First-principles data

RuCoO3 (R-3) by PBEsol+DMFT => largest lasting moment of a d shell in the paramagnet 0.523 μB, largest instantaneous moment of a d shell 1.499 μB, mass enhancement of the quasiparticles 1.710
Ag8Li (P-3m1), -0.75% uniaxial strain along [0001] by r2SCAN meta-GGA => density of states within about 0.2 eV of the Fermi level 0.265 states/eV per atom, energy relative to the unstrained cell 0.429 meV/atom, uniaxial stress, positive in tension -0.893 GPa
Rb2Sb2TeSe3 (P1) by DFT-LDA => computed band gap 1.29 eV
V2ZrCo3 (P4/mmm) by HSEsol => net moment 0.82 μB/atom
Ti2NbMoSe8 (Cm) by MS1 => density of states within about 0.4 eV of the Fermi level 0.439 states/eV per atom, spin polarisation near the Fermi level 21.15 %, largest spin moment on one atom 0.467 μB
LiGeBiTe3 (P3m1) by MS2 (remark: doubtful) => mean electron mass 0.21 m_e
AuInO2 (R-3m), on the lattice of AgInO2 by DFT-LDA => lowest optical phonon at the zone centre (negative if imaginary) 91.62 cm⁻¹
thiourea (P4/nmm) by r²SCAN+D3(BJ) => volume 10.9 Å³/atom
LiCd2GaSe3S (P1) by HSE06 hybrid DFT => energy relative to the Cm order with 67% unlike pairs 22.54 meV/atom
ZrPt5Co2 (I4/mmm), antiferromagnetic order between adjacent (001) planes by HSE12s => computed band gap 0.00 eV
Zr4MoN4 (I4/m) by PET-OMAD-S (machine-learned potential) => lowest optical phonon at the zone centre (negative if imaginary) 124.4 cm⁻¹
MnPtCoSn (F-43m) by TPSS => density of states within about 0.2 eV of the Fermi level 0.561 states/eV per atom, mean Fermi velocity 3.961 10⁵ m/s, spin polarisation near the Fermi level -40.10 %, largest spin moment on one atom 3.714 μB
Fe7Co5PtNi (P4mm), at a pressure of 5 GPa by EAM (force field) => volume 11.2 Å³/atom
C6H5NO3 (P21/m), at 1 GPa by HSE06+BSE => binding energy of the lowest direct exciton 1.811 eV, energy of the lowest bright exciton 2.638 eV
Ga4PAsSb2 (Amm2) by r2SCAN meta-GGA => hole mass (harmonic mean over directions) 0.082 m_e, median energy of the optical transitions 3.764 eV
Ni6InGaN (P42/mmc) by PBEsol+DMFT => largest lasting moment of a d shell in the paramagnet 0.070 μB, largest instantaneous moment of a d shell 1.034 μB, mass enhancement of the quasiparticles 1.443
SrTeWO6 (P3) by PET-OMat-S (machine-learned potential) (remark: without LO-TO splitting) => top optical phonon 813 cm-1
RuCoNi (P3m1) by SevenNet-0 (machine-learned potential) => bulk modulus 250 GPa
CuIrAl10 (Pmmm) by DFT (PBEsol) => computed band gap 0.00 eV
GaAl6P7 (R3m) by HSE06 hybrid DFT => computed smallest direct gap 3.113 eV
BaPd3Ge (Imma) by vdW-DF-cx => density of states within about 0.2 eV of the Fermi level 0.445 states/eV per atom
CaLu2O4 (Fd-3m) by CAM-B3LYP => Poisson's ratio (Hill average) 0.311, longitudinal speed of sound in a polycrystal 5.360 km/s, transverse speed of sound in a polycrystal 2.807 km/s, elastic Debye temperature 377.7 K
NiAgCu12Ge2 (Imm2), -3.6% equibiaxial strain in (001), other strain components zero by DFT (PBEsol) => density of states within about 0.4 eV of the Fermi level 0.319 states/eV per atom, energy relative to the unstrained cell 40.01 meV/atom, mean in-plane stress, positive in tension -15.78 GPa
C10H8Br2F2Sb2Pt (P-1) by r²SCAN+D3(BJ) => density 3.766 g/cm³, mean distance to the nearest neighbour 1.358 Å, lattice constant a 3.945 Å, lattice constant b 8.773 Å, lattice constant c 9.813 Å, mean distance from the F site to its first shell of neighbours 1.991 Å